Computed values

alpha-Al2O3 (R-3c), N on O's site next to N on O's site, charge +1, spin 1/2, about C1 symmetry, nucleus: Al with 5 O at 1.84 to 1.98 Å and 1 N at 2.00 Å, 2.83 Å from the atom with the most spin | DFT-HSE06 (remark: the isotropic part lacks core polarization) | a_iso(²⁷Al) 64.6 MHz | ²⁷Al dipolar hyperfine coupling b (A∥ = a_iso + 2b) 6.61 MHz
w-aluminium nitride, Cl_N, charge +1, spin 1/2, about Cs symmetry, nucleus: Al with 4 N at 1.86 to 1.90 Å, 4.91 Å from the atom with the most spin, mean of 2 alike | r2SCAN on HSE06 geometries (remark: the isotropic part lacks core polarization) | a_iso(²⁷Al) 37.5 MHz | ²⁷Al dipolar hyperfine coupling b (A∥ = a_iso + 2b) 1.59 MHz